First-principles data

diamond-cubic Ge in Fd-3m, vacancy of Ge next to interstitial F, at the measured lattice, charge -1, spin 1, about Cs symmetry, nucleus: Ge with 4 Ge at 2.45 Å, 2.45 Å from the atom with the most spin, mean of 2 alike; DD-PBE0 on HSE06 geometries (remark: the ground state is unsure; probably depends on the cell's size; the isotropic part lacks core polarization); isotropic ⁷³Ge hyperfine coupling a -5.47 MHz; axial ⁷³Ge hyperfine coupling b (A∥ = a + 2b) -1.01 MHz
cubic RuAl in Pm-3m, lanthanum diffusion via vacancies, on Al's site, paired with a vacancy of Al; optB86b-vdW on r²SCAN geometries (remark: not checked against measurements; a structure wasn't relaxed in its final electronic state; an upper bound; activation energies built on it missed their lab check); migration barrier (in all three dimensions) 3.53 eV; top of the highest hop in which the guest moves (above the lowest guest-vacancy pair) 1.72 eV